Simulation summary

Formula; Space group; Functional; Result
K2LiIrH6; Fm-3m, cubic; DFT (r2SCAN); formation energy -0.46 eV atom⁻¹
Zr4Fe4Ge7; I4/mmm, tetragonal; DFT (r2SCAN); formation energy -0.51 eV atom⁻¹
Mn3Co6Ge2P; Cmcm; DFT (r2SCAN); net magnetic moment μ 1.34 μ_B/atom
NiSi2O5; P-1, triclinic; r2SCAN+U; "largest atomic magnetic moment 1.70 Bohr magnetons; J_s 0.00 T; min(E_non-FM) − E_FM -1 meV per magnetic atom"